Simulation summary

When the reaction [C5H7O2]* + Zr(NMe2)4 → NMe2* + [C5H7O2]Zr(NMe2)3* (Zr(NMe2)4 = tetrakis(dimethylamido)zirconium) at a full inhibitor layer of acetylacetone (enol) (bound by Hacac → C5H7O2* + ½ H2; 2.7 per nm²) on clean Cu(111) (1.48 nm² surface unit cell, gas-phase pressure of 10 Pa) is calculated with transition-state theory on rev-vdW-DF2//r²SCAN+rVV10 (remark: not checked against measurements; a product has no bond to the surface, and might desorb; from a constrained structure, not a true saddle; the product can fall back, so it assumes a further step that takes 1 s; with estimated vibrations), the log10 of the site-normalized net reaction rate in s⁻¹ at 150 °C, with competing channels neglected is -5.1, the log10 of the site-normalized net reaction rate in s⁻¹ at 250 °C, with competing channels neglected is -5.3 and the log10 of the site-normalized net reaction rate in s⁻¹ at 350 °C, with competing channels neglected is -5.5.
We ran ωB97M-V//ωB97X-D3(BJ) on gaseous GeClI2 (name: chlorodiiodogermyl radical) and found that its contribution of iodine 5p atomic orbitals to the molecular orbital holding the excess electron in the relaxed anion is 49 %, its contribution of germanium 4p atomic orbitals to the molecular orbital holding the excess electron in the relaxed anion is 20 %, its contribution of germanium 4s atomic orbitals to the molecular orbital holding the excess electron in the relaxed anion is 20 %, its contribution of chlorine 3p atomic orbitals to the molecular orbital holding the excess electron in the relaxed anion is 10 % and its RMS radius of the excess-electron orbital in the relaxed anion is 2.5 Å.
When an N atom (bonded to 3 H, and to Al of the surface; donating an H bond to N) of intact adsorbed NH3 on bare AlN(10-10) (coverage 1.08 per nm²) is calculated with PBEsol ΔSCF on r²SCAN+rVV10 geometries (remark: its lab check passed, but had no case like this), the N 1s core-electron binding energy (CEBE) from the adsorbate-free substrate's vacuum level on a scale anchored to one measured line is 405.66 eV and the N 1s core-level shift with respect to the substrate line is 4.30 eV.
When the gas-phase dissociative ionization e⁻ + MgMe(OH) → MgMe⁺ + OH + 2 e⁻ is calculated with ωB97M-V//ωB97X-D3(BJ) (remark: not checked against measurements), the thermochemical onset at 0 K is 11.30 eV.
When a free pair of neutral beryllium and carbon atoms (lowest state found, E(AB) − E(A) − E(B)) is calculated with scalar-relativistic ωB97M-V (remark: not checked against measurements), the pair potential V(r) at r = 1.2 Å is 1.402 eV, the pair potential V(r) at r = 1.3 Å is -0.141 eV and the pair potential V(r) at r = 1.4 Å is -1.253 eV.
When BiMe3 adsorbed on α-cristobalite SiO2(101) with 4.9 single silanols per nm² (coverage 0.61 per nm², intact) is calculated with r²SCAN+rVV10, the closest nonbonded contact between adsorbate C and surface H is 2.34 Å and the maximum change in Bi–C bond length upon adsorption is 0.012 Å.
When the gas-phase reaction e + ZnS → S⁺ + Zn + 2e is calculated with ωB97M-V//ωB97X-D3(BJ) (remark: not checked against measurements), the thermochemical onset at 0 K is 11.71 eV.
When the aqueous cleavage of the Si-O bond of Si(CH3)3-OSi(OH)3 (a cluster model of a silylated oxide or low-k film) by HF with H3PO4 (3 further explicit waters, etchant at 1 mol/L, its parts already together, direct path with no adduct) is calculated with r²SCAN-D4/SMD//B3LYP-D4 (remark: this method missed its lab check), the ΔG‡ at 25 °C (maximum rise in G from the reactants or any prior minimum) is 88.0 kJ mol⁻¹ and the log10 of the per-bond transition state theory rate in s⁻¹ at 25 °C with 1 M preformed etchant complex is -2.6.
When one Pd atom on free-standing monolayer h-BN with a single B vacancy, at 4% biaxial tension is calculated with HSE06+rVV10 on r²SCAN+rVV10 geometries (remark: not checked against measurements; leaving the opening costs more), the barrier to cross the sheet from its landing position is 0.98 eV.
We ran ωB97M-V//r²SCAN+rVV10 with a CCSD(T) cluster correction on the reaction SiH2Cl* → SiH* + HCl(g) (elimination from an adsorbed fragment; the group's Cl leaves with one of its own H atoms) at two bonded surface atoms (Si-SiH2Cl and Si-H) on Si(110) with H termination away from the reaction site (lateral cell area of 1.25 nm²) (remark: not checked against measurements) and found that its activation energy is 3.12 eV, its reverse reaction barrier relative to the adsorbed product state is 0.12 eV and its max(Ej − Ei) over all states i and later states j of the reaction path, including the desorbed state is 3.12 eV.
When HfCl4 adsorbed on model native oxide of W: a-WO3, 4.1 OH nm⁻² (1.46 nm² surface unit cell, gas-phase pressure of 10 Pa) is calculated with transition-state theory on optB88-vdW//r²SCAN+rVV10 (remark: not checked against measurements; one patch of a glass that a learned potential made), the lg θeq for molecular adsorption at 250 °C, with no reactions considered is -2.3.
When gaseous GeCl2(OEt) (name: dichloro(ethoxo)germanium) is calculated with binary-encounter-Bethe (BEB) theory on Hartree-Fock orbitals with an ωB97M-V threshold (remark: not checked against measurements), the peak electron-impact total ionization cross section (TICS) is 15.3 Å² and the electron kinetic energy at the ionisation cross-section peak (E_peak) is 76 eV.
When a ruthenium-for-gallium substitution in wurtzite gallium nitride (P63mc) (most favourable atomic arrangement for each defect charge) is calculated with HSE06 hybrid DFT (remark: not checked against measurements), the CTL (+1/0) referenced to the valence band edge, cell volume changed hydrostatically by -1.5% is 2.457 eV, the CTL (+1/0) referenced to the valence band edge, cell volume changed hydrostatically by +1.5% is 2.429 eV, the Fermi level above EV at which the stable charge state changes between +1 and 0, with -2% biaxial strain in the (001) plane is 2.479 eV, the Fermi level above EV at which the stable charge state changes between +1 and 0, with +2% biaxial strain in the (001) plane is 2.258 eV, the (+1/0) charge transition level above the VBM at -1% strain under uniaxial stress along [100], most favorable defect orientation is 2.379 eV and the (+1/0) charge transition level above the VBM at +1% strain under uniaxial stress along [100], most favorable defect orientation is 2.358 eV.
We ran rev-vdW-DF2 on SnCl4 adsorbed on TiN(111), with a full layer of NH in the places of the next N (coverage 1.08 per nm², reacted: split into SnCl3 (unbound) and Cl (on Ti), 1 Sn-Cl bond opened) (remark: not checked against measurements; an idealized termination; other products may be lower) and found that its reactive adsorption energy E_ads vs. gas-phase adsorbate (more negative = stronger binding) is -2.12 eV.
When Si on Zr's site in monoclinic ZrO2 (P21/c) (net spin 0 μB at charge 0 and 1 μB at charge -1, in a metastable form at charge 0) is calculated with DD-r²SCAN (remark: the host also self-traps holes; such values missed their lab check), the Eem for hole capture at q = -1 (vertical, if radiative) is 2.77 eV.
When gaseous WClBr3⁻ (quartet, anion of: tribromochlorotungsten) is calculated with PBE0-D3(BJ)//ωB97X-D3(BJ) (remark: the doublet is spin-contaminated, so the true gap may differ much), the electronic energy difference E(doublet) − E(quartet) is 0.40 eV.
We ran optB88-vdW//rev-vdW-DF2 on the reaction NiH(tmeda)Cl* + H* → Ni(tmeda)Cl* + H2* on Al/Ni-terminated NiAl(110) (tmeda: tetramethylethylenediamine) (remark: this method puts whole depositions too far uphill) and found that its energy change of the surface reaction, each species adsorbed on its own is 0.61 eV.
When the reaction OH* + imidazole → N2C3H3* + H2O on a-HfO2 (6.7 OH/nm²) (1.19 nm² surface unit cell, gas-phase pressure of 10 Pa) is calculated with transition-state theory on r²SCAN+rVV10 (remark: this method missed its lab check on sticking probabilities; one patch of a glass that a learned potential made; with estimated vibrations), the base-10 logarithm of the Arrhenius A factor for reaction from the adsorbed precursor state in s⁻¹ at 250 °C is 12.8 and the log10 of the rate constant from the adsorbed state in s⁻¹ at 250 °C is 7.8.
We ran CCSD(T)//PBE0-D3(BJ) on the gas-phase reaction Mo(NMe2)4 + HF → MoF(NMe2)3 + HNMe2 (remark: not checked against measurements) and found that its ΔrH(298 K) is -35.0 kJ mol⁻¹.
We ran transition-state theory on rev-vdW-DF2//r²SCAN+rVV10 on the reaction HfCp(NMe2)3 → Hf(C5H5)(NMe2)2* + NMe2* (HfCp(NMe2)3 = (cyclopentadienyl)tris(dimethylamido)hafnium) at a full inhibitor layer of benzaldehyde (bound by benzaldehyde → C7H5O* + ½ H2; 2.5 per nm²), less one molecule per cell, on clean Ru(0001) (1.57 nm² surface unit cell, gas-phase pressure of 10 Pa) (remark: not checked against measurements; the product can fall back, so it assumes a further step that takes 1 s; with estimated vibrations) and found that its log10 of the site-normalized net reaction rate in s⁻¹ at 150 °C, with competing channels neglected is -24.6, its log10 of the site-normalized net reaction rate in s⁻¹ at 250 °C, with competing channels neglected is -23.8 and its log10 of the site-normalized net reaction rate in s⁻¹ at 350 °C, with competing channels neglected is -23.2.
When one Al atom on free-standing monolayer 1H-WSe2 with two neighbouring empty Se columns is calculated with rev-vdW-DF2 on r²SCAN+rVV10 geometries (remark: not checked against measurements; leaving the opening costs more), the barrier to cross the sheet from its landing position is 0.61 eV and the penetration barrier through the sheet from the most stable site is 0.67 eV.
We ran PW6B95-D3(BJ)//ωB97X-D3(BJ) on the gas-phase ligand exchange HfCl4 + Al(C2H5)3 → Hf(C2H5)Cl3 + Al(C2H5)2Cl (remark: not checked against measurements; a lower saddle may exist) and found that its enthalpy of the singlet transition state for step 2 of 2 relative to the separated reactants at 298 K is -23.0 kJ mol⁻¹.
When the conversion of SiF3(NH2) and H2O to NH3 and SiF3(OH) in an aqueous medium (1 M undissociated species in pure water, implicit solvent only) is calculated with LC-ωPBE-D3(BJ)/SMD//B3LYP-D4 (remark: checked against only a few measurements), the reaction Gibbs energy ΔrG at 25 °C is -27.1 kJ mol⁻¹.
We ran r²SCAN+rVV10 on a Pca2_1 Hf0.5Zr0.5O2 (100) slab in vacuum (6 cation layers) ([001] polar axis, Hf and Zr on alternating atomic planes, HCl adsorbed on both surfaces at 1 per 26 Å² each) (remark: not checked against measurements) and found that its average metal–oxygen bond distance for O bonded to 4 cations at the negatively poled surface is 2.18 Å, its mean net atomic charge from Bader analysis for oxygen bonded to 4 cations on the face at the negative end of the polarisation is -1.34 e, its avg. OH–cation bond length (CN 2, negative polar face) is 2.13 Å and its mean net charge from Bader analysis of OH with 2 cation neighbours on the polarisation's negative face is -0.68 e.